Computed values

| compound | system | theory | remark | activation barrier from the separately adsorbed reactants [eV] |
|---|---|---|---|---|
| surface step Rh(CH₂CHCH₂)* + O* → Rh(CH₂CHCH)* + OH* on the (111) face of rhodium | - | rev-vdW-DF2 | this method missed its lab check | 1.33 |
| reaction of adsorbed RuCl₂(CO)₃ with adsorbed Si(CH₃)₃ to form adsorbed RuCl(CO)₃ and SiCl(CH₃)₃ on Ru(0001) | - | optB88-vdW//rev-vdW-DF2 | the same calculation in rev-vdW-DF2 missed its lab check; an earlier saddle may be higher | 1.40 |
| the reaction dmap* + NH3* → Hdmap* + NH2* on Cu(111) | Hdmap: 1-dimethylamino-2-propanol, dmap: 1-dimethylamino-2-propoxide | optB88-vdW//rev-vdW-DF2 | the same calculation in rev-vdW-DF2 missed its lab check | 0.90 |
| Al(CH₃)₂ClF* + TiF₃* -> Ti(CH₃)F₃* + Al(CH₃)ClF* on Al-terminated Al₃Ti (110) | - | rev-vdW-DF2 | this method missed its lab check; a lower minimum lies just before the saddle | 1.17 |
| surface step HCOOH* + I* → HCOO* + HI* on the (321) face of molybdenum | - | RPBE//rev-vdW-DF2 | - | 1.13 |
| surface step CoCl₂* + Zn* → CoCl* + ZnCl* on the (0001) face of cobalt | - | r2SCAN+rVV10//rev-vdW-DF2 | the same calculation in rev-vdW-DF2 missed its lab check; the saddle is only one stage's, and another may be higher; DFT didn't follow the whole path; the saddle is mainly another motion than the bond's breaking | 0.16 |
| reaction of adsorbed cyclo[C(CH₂)CHCHCHCH] with adsorbed O to adsorbed cyclo[C(CH)CHCHCHCH] and OH on Ir(111) | - | rev-vdW-DF2 | this method missed its lab check | 1.56 |
| surface reaction Al(N(CH₃)₂)2(ads) + RhCl₃(ads) → Al(N(CH₃)₂)2Cl(ads) + RhCl₂(ads) on Al/Rh-terminated RhAl(110) | - | r2SCAN+rVV10//rev-vdW-DF2 | the same calculation in rev-vdW-DF2 missed its lab check; the path may rise further; only an estimate, as no saddle converged | 0.35 |
| surface step CH₃CN* + O* → CH₂CN* + OH* on the (111) face of nickel | - | r2SCAN+rVV10//rev-vdW-DF2 | the same calculation in rev-vdW-DF2 missed its lab check | 1.21 |
| reaction Ti(CH3CH(CH3)O)* + H* → Ti* + CH3CH(CH3)OH* on Si-terminated C49-TiSi2(021) (axes a < c < b) | - | RPBE//rev-vdW-DF2 | only an estimate, as no saddle converged | 2.22 |
| reaction MoCl4* + SiCl3* → MoCl3* + SiCl4* on Si-terminated hexagonal MoSi2(10-11) | - | r2SCAN+rVV10//rev-vdW-DF2 | the same calculation in rev-vdW-DF2 missed its lab check; the surface itself rearranges; only an estimate, as no saddle converged; further bonds break past the saddle | 0.45 |
| surface reaction Al(CH₃CH(CH₂)CH₃)3(ads) + CoCl₂(ads) → Al(CH₃CH(CH₂)CH₃)3Cl(ads) + CoCl(ads) on Al/Co-terminated CoAl(110) | - | optB88-vdW//rev-vdW-DF2 | the same calculation in rev-vdW-DF2 missed its lab check; the program warned about an electronic state; only an estimate, as no saddle converged; the top lies below the separated reactants or products | -0.07 |